First-principles data

When Sc2Co3Cu2Au2 (space group Fmm2) is calculated with GGA-PBEsol (remark: doubtful: the cell and its end members may not have kept one structure), the alloy formation enthalpy from the Fmmm parent compounds Sc2Co3Cu4 and Sc2Co3Au4 is -37.42 meV atom⁻¹.
When a Ga-for-Si substitution in modified spinel magnesium orthosilicate (1/4 substitution) is calculated with r²SCAN-L, the total spin moment per cell is 1 Bohr magnetons and the largest atomic spin magnetic moment is 0.510 Bohr magnetons.
We ran r2SCAN meta-GGA on a neutral Se vacancy (site 3 of 3) in Ba2Se3 (space group Cmc21) (30-atom cell) and found that its theoretical largest gap near E_F is 1.753 eV and its theoretical E_LUMO − E_HOMO is 1.753 eV.
We ran r²SCAN+rVV10 on Ni2AuAgSn4 (space group C2/m) and found that its electronic DOS in a window of about ±0.4 eV centered on the Fermi energy is 0.422 states/eV per atom.
We ran r2SCAN meta-GGA on a neutral Hf-on-In antisite (site 3 of 3) in ScHf4In5 (space group P4/mmm) (cell size N_atoms = 40) and found that its electronic DOS in a window of about ±0.4 eV centered on the Fermi energy is 0.664 states/eV per atom.
When a Sb-for-Hf substitution in a sheet of HfTaS2Se2 (1/6 substitution) is calculated with HSE06 hybrid DFT (remark: doubtful), the work function Φ is 4.9 eV.
We ran HSE06 hybrid DFT on a Tl-for-Al substitution in Co2AlSi2 (space group P-3m1) (1/6 substitution) and found that its energy of substitution is 3.7 eV.
When a Mg-for-Sn substitution in Pd2Sn (space group Pnma) (1/8 substitution) is calculated with HSE06 hybrid DFT, the energy of substitution is -0.4 eV.
We ran BLYP on a (001)-oriented surface of LaBiO4 (space group C2/c) (slab thickness = 8.3 Å) and found that its theoretical lowest direct bandgap is 1.060 eV.
We ran PET-OMAD-S (machine-learned potential) on ScTi2NbC4 (space group Imma) and found that its Debye temperature from elastic wave velocities is 804.1 K.
We ran HISS on Ta5Mn4Fe (space group P4/mmm) and found that its magnetization M is 0.1 μ_B/atom.
When a (10-10)-oriented surface of LuAgTe2 (space group P-3m1) (slab thickness = 11.1 Å) is calculated with HSE06 hybrid DFT, the ionization potential (IP) is 5.5 eV.